When the reactant complex of the gas-phase addition Mo((CH3)3CN)2(N(CH3)2)2 + BH3 → MoH(BH2NC(CH3)3)((CH3)3CN)(N(CH3)2)2 (in the singlet electronic state) is calculated with ωB97X-D3(BJ), the entropy at 298 K and 1 bar relative to the separated reactants is -175.0 J/(mol K), the Mo-B distance (additional bond between the two reactants) is 2.55 Å, the Mo-B Mayer bond order (additional bond between the two reactants) is 0.16, the N-B distance (additional bond between the two reactants) is 1.56 Å, the N-B Mayer bond order (additional bond between the two reactants) is 0.74 and the total Hirshfeld charge on the first reactant's atoms is 0.29 e.
We ran r²SCAN on r²SCAN+rVV10 geometries on a surface Cu atom (bonded to O; 2.8 Å below the adsorbate-free surface's top heavy atom; one of 4 alike) beside reacted AlMe2Cl (split into CH3AlCl (on Cu and O) and CH3O (with O from the slab, with no bond to the surface)) on bare (111) face of Cu2O (0.81 nm⁻² coverage) (remark: another termination may be more stable; the surface is metastable, as it has a lower form; other products may be lower) and found that its Bader charge of Cu (ground state) is 0.28 e, its Bader charge of Cu (with the core hole, counting its charge) is 0.81 e and its range of the initial-state Cu 2p3/2 shifts over the like atoms (highest less lowest) is 0.24 eV.